Simulation summary

Q: What does MACE-MPA-0 (machine-learned potential) give for Sn₄N₅ (C2/m, No. 12)?
A: The GH is 47.23 GPa, the aggregate Young's modulus Y (VRH) is 125.8 GPa, the polycrystalline Poisson's ratio ν (Hill average) is 0.332, the vL (polycrystal) is 5.090 km/s, the transverse sound velocity vt of the polycrystalline aggregate is 2.552 km/s and the θD from elastic constants is 354.8 K.